DFT results

GaN, Mo substituting for Ga, charge +2, spin 1/2, about Cs symmetry, nucleus: N with 1 Mo at 1.91 Å and 3 Ga at 2.01 to 2.05 Å, 1.91 Å from the atom with the most spin, mean of 2 alike / r2SCAN on HSE06 geometries (remark: in a test radical the isotropic part was over 25% off the all-electron value) / isotropic ¹⁴N hyperfine coupling a -0.44 MHz / axial ¹⁴N hyperfine coupling b (A∥ = a + 2b) 2.03 MHz
AlN, Ca-Ti pair (Ca_Al–Ti_Al), charge -1, spin 1/2, about Cs symmetry, nucleus: N with 3 Al at 1.86 to 1.87 Å and 1 Ti at 2.05 Å, 2.05 Å from the atom with the most spin / HSE06 hybrid DFT / isotropic ¹⁴N hyperfine coupling a -2.95 MHz / axial ¹⁴N hyperfine coupling b (A∥ = a + 2b) 1.27 MHz / net spin on the atom (in its Voronoi cell) 0.029 electrons / net s spin on the atom (in its PAW sphere) -0.001 electrons / net p spin on the atom (in its PAW sphere) 0.003 electrons
h-BN, Be-Be pair (Be_B–Be_B), at the measured lattice, charge +1, spin 3/2, about C1 symmetry, nucleus: N with 2 B at 1.45 Å and 1 Be at 1.66 Å, 2.68 Å from the atom with the most spin / PBEsol on HSE06 geometries / isotropic ¹⁴N hyperfine coupling a 4.36 MHz / axial ¹⁴N hyperfine coupling b (A∥ = a + 2b) 5.78 MHz / quadrupole coupling eQVzz/h of ¹⁴N 2.76 MHz / net spin on the atom (in its Voronoi cell) 0.377 electrons
beta-Si3N4 (P63/m), Tc on Si's site, charge +2, spin 1/2, about Cs symmetry, nucleus: N with 2 Si at 1.79 Å and 1 Tc at 1.85 Å, 1.85 Å from the atom with the most spin / HSE06 hybrid DFT / isotropic ¹⁴N hyperfine coupling a 6.35 MHz / axial ¹⁴N hyperfine coupling b (A∥ = a + 2b) 10.9 MHz / quadrupole coupling eQVzz/h of ¹⁴N -1.32 MHz / field-gradient asymmetry η 0.34 / net spin on the atom (in its Voronoi cell) 0.197 electrons / net s spin on the atom (in its PAW sphere) 0.005 electrons
sinoite (Si2N2O), B-N pair (B_Si–N_O), charge 0, spin 1, about C1 symmetry, nucleus: N with 1 B at 1.59 Å and 1 Si at 1.80 Å, part of the defect and with the most spin / HSE06 hybrid DFT / isotropic ¹⁴N hyperfine coupling a 24.9 MHz / axial ¹⁴N hyperfine coupling b (A∥ = a + 2b) -20.3 MHz / quadrupole coupling eQVzz/h of ¹⁴N -3.58 MHz / field-gradient asymmetry η 0.06 / net spin on the atom (in its Voronoi cell) 1.608 electrons / net s spin on the atom (in its PAW sphere) 0.038 electrons